Simulation summary

HfTiSi4 [Pmma], (110) surface, 7.6 Å film; hybrid DFT (HSE06); workfunction 4.2 eV
Ni2TlSe2(101) surface [#139], thickness t = 11.0 Å; DFT-PBEsol; workfunction 4.9 eV
Pd7In, (100) film, about 8 Å thick, with Cd for the outermost In; DFT (r2SCAN); workfunction 4.9 eV
RhNiCuZn(110) surface [#216], thickness t = 6.1 Å; DFT-PBEsol; workfunction 5.0 eV
Pt2Ag3(001) surface [#139], thickness t = 10.3 Å; hybrid DFT (HSE06); workfunction 4.3 eV
ScGa [Cmcm], (100) surface, 7.9 Å film; hybrid DFT (HSE06); workfunction 3.5 eV
Ti3Ru2Pt [P4/mmm], (110) surface, 8.8 Å film; hybrid DFT (HSE06); workfunction 4.5 eV
Ba2SrMg(110) surface [#99], thickness t = 9.0 Å; r2SCAN+SOC; workfunction 2.4 eV
LaSb, (110) surface slab, ≈15-Å-thick layer; hybrid DFT (HSE06) (remark: doubtful); workfunction 3.5 eV
Ta3W2Ru(110) surface [#123], thickness t = 9.0 Å; DFT-PBEsol; workfunction 4.8 eV
Ba3Au, (11-20) surface slab, ca. 14 Å thick, outermost gold exchanged for silver; BEEF-vdW; workfunction 2.7 eV
CaPtGa2 [Cmcm], (001) surface, 13.8 Å film; DFT-PBEsol; workfunction 4.2 eV
YScIrZn, (110) film, about 10 Å thick, with Hf for the outermost Sc; optB88-vdW; workfunction 3.0 eV
TiNb2Ru3(10-10) surface [#164], thickness t = 3.8 Å; DFT-PBEsol; workfunction 4.0 eV
Pd3Au3Ag [P63/m], (0001) surface, 11.7 Å film; r2SCAN+SOC; workfunction 5.2 eV
AuZn2Ga, (110) surface slab, ca. 7 Å thick, outermost gold exchanged for nickel; rMS-RPBEl; workfunction 4.3 eV
NbWAl6 [C2/m], (010) surface, 5.8 Å film; DFT (r2SCAN); workfunction 4.4 eV
Hf3MnN(110) surface [#63], thickness t = 6.2 Å; DFT (r2SCAN) (remark: doubtful); workfunction 3.4 eV
Mg3RhAl3Si2(10-10) surface [#189], thickness t = 17.4 Å; DFT-PBEsol; workfunction 3.9 eV
Au2AgZn, (110) surface slab, ca. 10 Å thick, outermost silver exchanged for cadmium; hybrid DFT (HSE06); workfunction 4.4 eV
PtNb2S6, neutral S vacancy (site 1 of 3) in a sheet, calculated in a cell of 27 atoms; MS-B86bl (remark: doubtful); workfunction 5.3 eV
Sc3Ru2Ni(110) surface [#123], thickness t = 6.7 Å; DFT (r2SCAN); workfunction 4.1 eV
TaTi4C5(001) surface [#87], thickness t = 8.7 Å; r2SCAN+SOC; workfunction 4.1 eV
Sn2Te2Se, Br replacing Se in a sheet, 1 in every 7 substituted; r2SCAN+rVV10; workfunction 5.0 eV